First-principles data

Tl2CdSiS4 (I-42m)
functional: hybrid DFT (HSE06)
remark: doubtful: it includes the strain energy of another functional's geometry
formation energy: -0.63 eV/atom

BaAgZn2 (R-3m)
functional: r²SCAN+SOC
density of states within about 0.2 eV of the Fermi level: 0.628 states/eV per atom
mean Fermi velocity: 5.321 10⁵ m/s